Computed values

When NiPd2RuGe2 [P-4m2] is calculated with PBEsol, the elastic constant C33 is 302.5 GPa, the elastic constant C44 is 36.93 GPa, the Poisson's ratio (Hill average) is 0.393, the longitudinal speed of sound in a polycrystal is 4.905 km/s, the transverse speed of sound in a polycrystal is 2.058 km/s and the elastic Debye temperature is 286.8 K.
When Al3CuLa [I4mm] is calculated with r²SCAN, the resistivity from phonons at 300 K (in the basal plane) is 12.63 μΩ cm, the resistivity from phonons at 300 K (along c) is 19.06 μΩ cm, the electron-phonon coupling constant λ is 0.238 and the electrons' mean free path at 300 K is 15.60 nm.